First-principles data

- KSeO2H (P21/m): DFT-PBEsol mean distance from the H site to its first shell of neighbours 1.556 Å